Simulation summary

Calculations on Ca3 Sn1 Te4 (R-3m) with r2SCAN+rVV10 yield a theoretical density of 4.84 g/cm³, an E_hull (compound itself excluded from the hull) of 26 meV/atom and an energy of cohesion of 4.01 eV/atom.